With PBEsol, we obtain for YbIn3 [Pm-3m] a density of states within about 0.2 eV of the Fermi level of 0.557 states/eV per atom and a mean Fermi velocity of 5.931 10⁵ m/s.
With MACE-MPA-0 (machine-learned potential), we obtain for MgAu2Sn [Fm-3m, no. 225] (remark: without LO-TO splitting) a highest zone-center phonon of 170 cm⁻¹.
Calculations on Ni substituting for Ir (next to 3 Al and 6 Th) in ThIrAl [P31m] (1 in 9) with r²SCAN yield a substitution energy of 1.28 eV.
Calculations on Sc7Co2S2 [Imm2] with PET-OMat-S (machine-learned potential) (remark: without LO-TO splitting) yield a highest zone-center phonon of 284 cm⁻¹.
With WC, we obtain for a substitutional Hf impurity at the Ca site in CaWO4 (calcium wolframate) [I41/a, no. 88] (with 10% hafnium) a calculated widest gap near the Fermi level of 3.745 eV and a calculated gap between filled and empty levels of 0.066 eV.
Calculations on the (110) face of Rb2PtH6 [Fm-3m, no. 225] (slab thickness = 6.0 Å) with HSE06 yield an ionization energy of 6.04 eV.
With r²SCAN+D3(BJ)-ATM, we obtain for the (11-20) face of BaMoF6 [R-3m, no. 166] (slab thickness = 3.7 Å) an electron affinity of 4.63 eV.
With r²SCAN, we obtain for NiAu4Sn10 [R-3m] a volume of 24.2 Å³ per atom.
With PBEsol, we obtain for a substitutional Br impurity at the Te site (site 2 of 3) in PtPd3Te8 [C2/m, no. 12] (1 out of 24) a density of states within about 0.4 eV of the Fermi level of 0.459 states/eV per atom.
With r²SCAN, we obtain for the (001) face of ZrGa2Al3 [C2/c, no. 15] (slab thickness = 11.7 Å) a work function of 4.11 eV.
With PBEsol, we obtain for Rb2Li2PbO4 [C2/m, no. 12] a volume of 14.3 Å³ per atom.
With HSE06, we obtain for the (001) face of RbKS [Pnma, no. 62] (slab thickness = 9.4 Å) a mean distance to the nearest neighbour of 3.114 Å, a distance between the film's outermost nuclei of 7.998 Å and a shortest distance between two atoms of 3.042 Å.
With LDA, we obtain for the (100) face of ordered Zr0.5Ti0.5O2 [P-421m, no. 113] (slab thickness = 4.7 Å) an ionization energy of 8.01 eV.
Calculations on the neutral Kr interstitial in Fr2LiInCl6 [Fm-3m, no. 225] (relative to the pure elements, supercell of 40 atoms) with PET-MAD-S 1.6 (machine-learned potential) yield a formation energy of 3.07 eV.
With HSE03, we obtain for the (100) face of ordered Mg0.2Cd0.8O [I-4, no. 82] (slab thickness = 7.8 Å) an ionization energy of 6.05 eV.
With HSE06, we obtain for a neutral C vacancy defect in Sc4GaC2Sb [P-6m2, no. 187] (calculated in a cell of 32 atoms) a density of states within about 0.4 eV of the Fermi level of 0.327 states/eV per atom.